r2SCAN run on LaRu2Ga3 (P6/mmm), Ge substituting for Ga, 1 in 18 finished: substitution energy E_sub = 0.19 eV
LDA run on triclinic Sn₂Ge₂SSe₇ (P1, No. 1), chlorine substitutional on selenium (site 6 of 7), substitution level 1/14 (remark: doubtful: it includes the strain energy of another functional's geometry) finished: substitution energy E_sub = -1.15 eV
PBEsol run on UCo2Ge2 (I4/mmm), Cu substituting for Co, 1 in 10 finished: average distance from the impurity site to the 4 nearest atoms = 2.333 angstrom
PBEsol run on monoclinic Pd₂NiGe₄ (C2/m, No. 12) finished: volume per atom = 16.2 Å^3/atom
RS-DDH run on rhombohedral KNaSr₂Cl₆ (R3, No. 146) finished: computed largest gap near E_F = 8.690 eV, computed energy gap between occupied and unoccupied states = 8.690 eV
r2SCAN run on trigonal Pd₂Si (P31m, No. 157), tin substitutional on palladium (4-fold site), substitution level 1/18 finished: DOS within ~0.4 eV of E_F = 0.236 states/eV per atom
PBEsol run on tetragonal VIr, palladium substitutional on vanadium, substitution level 1/16 finished: spin polarization near the Fermi level = -1.10 %, net magnetic moment of the simulation cell (spin only) = 1.564 Bohr magnetons, largest single-site spin moment (m_max) = 0.554 Bohr magnetons
PET-OMat-S (machine-learned potential) run on orthorhombic Sc₇Rh₂Se₂ (Imm2, No. 44) finished: G_Hill = 35.17 GPa, VRH Young's modulus = 92.17 GPa, VRH Poisson's ratio = 0.310, polycrystalline longitudinal elastic wave velocity v_l = 5.061 km s⁻¹, shear sound speed (polycrystalline) = 2.654 km s⁻¹, elastic Debye temperature θ_D = 322.9 K
r2SCAN run on Sc2TaNbGe2 (P-4m2), (001) surface, 7.4 Å film finished: surface energy per unit area = 1.14 J m-2
HSEsol run on cubic LaNiBi (F4̄3m, No. 216), (110) face, 9.4 Å slab finished: computed minimum vertical band gap = 0.760 eV
r2SCAN run on monoclinic AlNb₂W₅ (Pm, No. 6) finished: bulk modulus = 249 GPa
LDA run on Ni3Ti-type TiPt₃ finished: DOS within ~0.4 eV of E_F = 0.598 states/eV per atom